First-principles data

Task: estimate the r²SCAN result for a neutral vacancy on the platinum sublattice in TiMn2Pt [P4/mmm, No. 123] (relative to the pure elements, supercell of 32 atoms).
Answer: ΔEf 3.9 eV

Q: What does HSE give for a (1 1 0)-oriented Nb3Ag2 surface [I4/mmm, No. 139] (t_film = 9.5 Å)?
A: The density of electronic states g(E) within roughly 0.2 eV on either side of the Fermi level is 0.512 states/eV per atom.

Q: What does r2SCAN+D3(BJ) give for a neutral vacancy on the vanadium sublattice in TiVO3 [R32, No. 155] (40 atoms per supercell) (remark: doubtful: the moment doesn't fit the electron count, so bands are partly filled on this k-mesh)?
A: The total spin magnetic moment of the cell is 2.432 μ_B and the maximum local spin moment is 1.774 μ_B.

Q: What does r²SCAN give for a neutral vacancy on the sodium sublattice in Na2AgCl3 [I4/mmm, No. 139] (30 atoms per supercell)?
A: The maximum local spin moment is 0.131 μ_B.